1. FeIr2Cd3 (#123): hybrid DFT (HSE06) (remark: not the ground state) calculated electronic band gap 0.0 eV
2. SbS2 (#12): HSE06+D3(BJ) calculated electronic band gap 1.1 eV
3. Ti3S2O4 (C2/m): HSE06+D3(BJ) calculated electronic band gap 2.2 eV
4. CaY2SnO6 (R3): GW (G₀W₀@PBE) calculated electronic band gap 5.2 eV
5. SrAuZn2Ge (I4mm): OFR2 calculated electronic band gap 0.0 eV
6. Ba2ZrHfO6 (#123): evGW@r2SCAN calculated electronic band gap 5.2 eV
7. WPt (#51), constrained to the VPt lattice: hybrid DFT (HSE06) calculated electronic band gap 0.0 eV
8. Zr8Sn3Ge (#89): DFT (PBEsol) calculated electronic band gap 0.0 eV